DFT results

## Cu3Ge (Pm-3m), [001]–[110] shear strain: +0.75%
MACE-MPA-0 (machine-learned potential) results
strain energy per atom: 0.082 meV/atom
tangential stress: 0.271 GPa

## BTe (Fmm2), [010]–[100] shear strain: +1.12%
r²SCAN+rVV10 results
strain energy per atom: 0.131 meV/atom
tangential stress: 0.173 GPa